According to r²SCAN+D3(BJ)-ATM, ordered CuIn0.5Al0.5Se1.5S0.5 [P1, No. 1] has a calculated energy band gap of 0.85 eV.

According to r²SCAN+D3(BJ), CuH2N [P-421m] has a formation energy per atom of 0.18 eV/atom.

At the DFT (PBEsol) level, Be1 S3 Se2 Zn4 [R3m, No. 160] shows a bulk modulus K of 75 GPa.

According to DFT (r2SCAN), MgBe5S2Te4 [P3m1] (-1.5% uniaxial strain along [0001]) has a lowest zone-center optical phonon frequency (negative if imaginary) of 31.00 cm^-1.